DFT results

rock-salt VN / GFN1-xTB (tight binding) / total energy with respect to the WC structure type: -130.0 meV per atom